Simulation summary

CsRb3Gd4Se8 [R-3m]
functional: DFT-PBEsol
elastic stiffness coefficient c33: 67.25 GPa
elastic stiffness coefficient c44: 23.37 GPa
maximum zone-centre phonon frequency ω_max of the modelled cell: 167.2 cm^-1
maximum spin magnetic moment on a single atom: 6.939 μ_B
E_mix (ref. RbGdSe2 and CsGdSe2, both R-3m): 3.823 meV per atom
isotropic Poisson ratio (VRH): 0.252

Cs3InBr4 [I4/mmm]
functional: DFT (r2SCAN)
elastic stiffness coefficient c33: 32.14 GPa
elastic stiffness coefficient c44: 2.53 GPa
isotropic Poisson ratio (VRH): 0.327
polycrystalline longitudinal sound velocity: 2.334 km s⁻¹
polycrystalline shear wave velocity: 1.183 km s⁻¹
elastic-constant Debye temperature TD: 110.3 K

Hf3RhCu2 [P4/mmm]
functional: DFT-PBEsol
elastic stiffness coefficient c33: 188.0 GPa
elastic stiffness coefficient c44: 54.95 GPa
isotropic Poisson ratio (VRH): 0.389

MgCdHg2Se4 [I-42m]
functional: DFT-PBEsol
elastic stiffness coefficient c33: 59.69 GPa
elastic stiffness coefficient c44: 21.27 GPa
isotropic Poisson ratio (VRH): 0.368

Mg2Cd2S3Te [P3m1]
functional: DFT-PBEsol
elastic stiffness coefficient c33: 71.02 GPa
elastic stiffness coefficient c44: 13.34 GPa
isotropic Poisson ratio (VRH): 0.364
polycrystalline longitudinal sound velocity: 4.230 km s⁻¹
polycrystalline shear wave velocity: 1.954 km s⁻¹
elastic-constant Debye temperature TD: 221.6 K

Ni2AgCuAl6 [P3m1]
functional: DFT-PBEsol
elastic stiffness coefficient c33: 262.9 GPa
elastic stiffness coefficient c44: 79.03 GPa
isotropic Poisson ratio (VRH): 0.246
polycrystalline longitudinal sound velocity: 6.642 km s⁻¹
polycrystalline shear wave velocity: 3.854 km s⁻¹
elastic-constant Debye temperature TD: 520.3 K

TiNiGe [P-62m]
functional: hybrid DFT (HSE06)
elastic stiffness coefficient c33: 257.7 GPa
elastic stiffness coefficient c44: 119.0 GPa
isotropic Poisson ratio (VRH): 0.290

Ti4Rh5Al [P4/mmm]
functional: DFT-PBEsol
elastic stiffness coefficient c33: 283.3 GPa
elastic stiffness coefficient c44: 67.96 GPa
isotropic Poisson ratio (VRH): 0.353
polycrystalline longitudinal sound velocity: 5.934 km s⁻¹
polycrystalline shear wave velocity: 2.832 km s⁻¹
elastic-constant Debye temperature TD: 391.7 K

Ba2Mg6Sn3 [P-62m]
functional: DFT-PBEsol
elastic stiffness coefficient c33: 77.10 GPa
elastic stiffness coefficient c44: 26.11 GPa
isotropic Poisson ratio (VRH): 0.215
polycrystalline longitudinal sound velocity: 4.170 km s⁻¹
polycrystalline shear wave velocity: 2.513 km s⁻¹
elastic-constant Debye temperature TD: 269.7 K

Hf3C2Si [P63/mmc]
functional: HSE12s
elastic stiffness coefficient c33: 359.8 GPa
elastic stiffness coefficient c44: 155.9 GPa
isotropic Poisson ratio (VRH): 0.206

Ti4C3Ge MAX phase
functional: DFT-PBEsol
elastic stiffness coefficient c33: 371.0 GPa
elastic stiffness coefficient c44: 159.7 GPa
isotropic Poisson ratio (VRH): 0.198

IrCoCu2Al6 [P3m1]
functional: DFT-PBEsol
elastic stiffness coefficient c33: 298.5 GPa
elastic stiffness coefficient c44: 78.49 GPa
isotropic Poisson ratio (VRH): 0.253

MgPd5Zn2 [I4/mmm]
functional: DFT-PBEsol
elastic stiffness coefficient c33: 184.5 GPa
elastic stiffness coefficient c44: 95.71 GPa
isotropic Poisson ratio (VRH): 0.331
polycrystalline longitudinal sound velocity: 4.877 km s⁻¹
polycrystalline shear wave velocity: 2.450 km s⁻¹
elastic-constant Debye temperature TD: 336.8 K

SrLaPt2P2 [P-3m1]
functional: DFT-PBEsol
elastic stiffness coefficient c33: 131.3 GPa
elastic stiffness coefficient c44: 40.71 GPa
isotropic Poisson ratio (VRH): 0.310
polycrystalline longitudinal sound velocity: 4.319 km s⁻¹
polycrystalline shear wave velocity: 2.266 km s⁻¹
elastic-constant Debye temperature TD: 273.5 K

Ta3AsP2 [P-6m2]
functional: DFT-PBEsol
elastic stiffness coefficient c33: 423.8 GPa
elastic stiffness coefficient c44: 208.1 GPa
isotropic Poisson ratio (VRH): 0.243
polycrystalline longitudinal sound velocity: 5.650 km s⁻¹
polycrystalline shear wave velocity: 3.291 km s⁻¹
elastic-constant Debye temperature TD: 431.7 K

MgLaIrSi2 [I-4m2]
functional: N12
elastic stiffness coefficient c33: 233.2 GPa
elastic stiffness coefficient c44: 101.7 GPa
isotropic Poisson ratio (VRH): 0.257
polycrystalline longitudinal sound velocity: 5.582 km s⁻¹
polycrystalline shear wave velocity: 3.192 km s⁻¹
elastic-constant Debye temperature TD: 404.4 K

Mg2Sc3Pd4 [P-3m1]
functional: DFT-PBEsol
elastic stiffness coefficient c33: 151.3 GPa
elastic stiffness coefficient c44: 17.55 GPa
isotropic Poisson ratio (VRH): 0.402
polycrystalline longitudinal sound velocity: 4.335 km s⁻¹
polycrystalline shear wave velocity: 1.755 km s⁻¹
elastic-constant Debye temperature TD: 228.9 K

Pt5Cu7 [P3m1]
functional: DFT-PBEsol
elastic stiffness coefficient c33: 326.5 GPa
elastic stiffness coefficient c44: 57.41 GPa
isotropic Poisson ratio (VRH): 0.333

Hf2Ta4NbC7 [I4mm]
functional: DFT-PBEsol
elastic stiffness coefficient c33: 712.6 GPa
elastic stiffness coefficient c44: 186.0 GPa
isotropic Poisson ratio (VRH): 0.210

Pb4GeTe5 [I4]
functional: DFT-PBEsol
elastic stiffness coefficient c33: 100.7 GPa
elastic stiffness coefficient c44: 12.48 GPa
isotropic Poisson ratio (VRH): 0.250
polycrystalline longitudinal sound velocity: 3.090 km s⁻¹
polycrystalline shear wave velocity: 1.784 km s⁻¹
elastic-constant Debye temperature TD: 185.5 K

La2AgIn3 [P3m1]
functional: DFT-PBEsol
elastic stiffness coefficient c33: 75.96 GPa
elastic stiffness coefficient c44: 47.61 GPa
isotropic Poisson ratio (VRH): 0.253
polycrystalline longitudinal sound velocity: 3.797 km s⁻¹
polycrystalline shear wave velocity: 2.183 km s⁻¹
elastic-constant Debye temperature TD: 241.7 K

BaCoNiP2 [I-4m2]
functional: DFT-PBEsol
elastic stiffness coefficient c33: 123.9 GPa
elastic stiffness coefficient c44: 51.29 GPa
isotropic Poisson ratio (VRH): 0.293
polycrystalline longitudinal sound velocity: 4.846 km s⁻¹
polycrystalline shear wave velocity: 2.623 km s⁻¹
elastic-constant Debye temperature TD: 336.4 K

NiAgCu5 [I4mm]
functional: DFT-PBEsol
elastic stiffness coefficient c33: 181.1 GPa
elastic stiffness coefficient c44: 89.97 GPa
isotropic Poisson ratio (VRH): 0.354
polycrystalline longitudinal sound velocity: 4.954 km s⁻¹
polycrystalline shear wave velocity: 2.352 km s⁻¹
elastic-constant Debye temperature TD: 344.4 K

PdAuAgIn [I-4m2]
functional: hybrid DFT (HSE06)
elastic stiffness coefficient c33: 137.0 GPa
elastic stiffness coefficient c44: 53.02 GPa
isotropic Poisson ratio (VRH): 0.404

Ba8Ir4AlGa3 [R3m]
functional: DFT-PBEsol
elastic stiffness coefficient c33: 17.43 GPa
elastic stiffness coefficient c44: 1.89 GPa
maximum zone-centre phonon frequency ω_max of the modelled cell: 302.0 cm^-1
E_mix (ref. Ba2IrAl and Ba2IrGa, both R3m): -0.647 meV per atom
isotropic Poisson ratio (VRH): 0.387
polycrystalline longitudinal sound velocity: 1.989 km s⁻¹

NaLiPbGeCl6 [R3]
functional: DFT (r2SCAN)
elastic stiffness coefficient c33: 13.92 GPa
elastic stiffness coefficient c44: 6.07 GPa
maximum zone-centre phonon frequency ω_max of the modelled cell: 285.2 cm^-1
isotropic Poisson ratio (VRH): 0.303
polycrystalline longitudinal sound velocity: 2.438 km s⁻¹
polycrystalline shear wave velocity: 1.297 km s⁻¹

Zr6RuTe2 [P-62m]
functional: hybrid DFT (HSE06)
elastic stiffness coefficient c33: 193.9 GPa
elastic stiffness coefficient c44: 81.40 GPa
isotropic Poisson ratio (VRH): 0.269
polycrystalline longitudinal sound velocity: 5.269 km s⁻¹
polycrystalline shear wave velocity: 2.963 km s⁻¹
elastic-constant Debye temperature TD: 353.7 K

C40 TaGe2
functional: hybrid DFT (HSE06)
elastic stiffness coefficient c33: 442.8 GPa
elastic stiffness coefficient c44: 115.8 GPa
isotropic Poisson ratio (VRH): 0.208
polycrystalline longitudinal sound velocity: 5.423 km s⁻¹
polycrystalline shear wave velocity: 3.292 km s⁻¹
elastic-constant Debye temperature TD: 430.1 K

VTa2NbC4 [R-3m]
functional: DFT-PBEsol
elastic stiffness coefficient c33: 571.2 GPa
elastic stiffness coefficient c44: 258.5 GPa
isotropic Poisson ratio (VRH): 0.223
polycrystalline longitudinal sound velocity: 7.538 km s⁻¹
polycrystalline shear wave velocity: 4.502 km s⁻¹
elastic-constant Debye temperature TD: 678.6 K

Mg3Y3CuZn2 [P-62m]
functional: DFT-PBEsol
elastic stiffness coefficient c33: 76.11 GPa
elastic stiffness coefficient c44: 50.54 GPa
isotropic Poisson ratio (VRH): 0.291
polycrystalline longitudinal sound velocity: 4.708 km s⁻¹
polycrystalline shear wave velocity: 2.558 km s⁻¹
elastic-constant Debye temperature TD: 305.1 K

PbCd2HgSe4 [I-42m]
functional: DFT-PBEsol
elastic stiffness coefficient c33: 53.85 GPa
elastic stiffness coefficient c44: 4.35 GPa
maximum zone-centre phonon frequency ω_max of the modelled cell: 174.6 cm^-1
E_mix (ref. PbCd3Se4 and PbHg3Se4, both I-42m): 1.181 meV per atom
isotropic Poisson ratio (VRH): 0.441
polycrystalline longitudinal sound velocity: 2.910 km s⁻¹

Hf4CuZn3 [P4/mmm]
functional: DFT-PBEsol
elastic stiffness coefficient c33: 151.4 GPa
elastic stiffness coefficient c44: 72.08 GPa
isotropic Poisson ratio (VRH): 0.362
polycrystalline longitudinal sound velocity: 3.930 km s⁻¹
polycrystalline shear wave velocity: 1.829 km s⁻¹
elastic-constant Debye temperature TD: 238.2 K